Simulation summary

formula	space group	method	result
Y5ScCu4	P4/mmm	DFT (r2SCAN)	electric field gradient Vzz at Sc 0.13 ×10²¹ V/m²; (Vxx − Vyy)/Vzz at the Sc site 0.00; size of the Sc NMR quadrupolar coupling CQ 0.690 MHz; highest Sc NQR frequency 0.148 MHz
AgAuSr2	Amm2	DFT (r2SCAN)	plasma energy 4.25 eV; RMS Fermi velocity 5.78 ×10⁵ m/s; λ × ρ0 17.3 ×10⁻¹⁶ Ω m²; lowest free-carrier plasma energy 3.71 eV; largest intraband plasma frequency 4.94 eV; electrical resistivity times electron mean free path (ρ·λ) for transport along the best axis 13.9 ×10⁻¹⁶ Ω m²